DFT results

Within HSE06, a substitutional tantalum impurity at the hafnium site in m-hafnium oxide (charge -1, spin 1, about C1 symmetry, nucleus: Hf with 7 O at 2.06 to 2.25 Å, 3.39 Å from the atom with the most spin) (remark: hardly checked against measurements for such a metal; the isotropic part lacks core polarization) is found to have an isotropic component of the ¹⁷⁷Hf hyperfine tensor of 6.57 MHz and a dipolar ¹⁷⁷Hf hyperfine coupling constant T (A∥ = a_iso + 2T) of -0.18 MHz.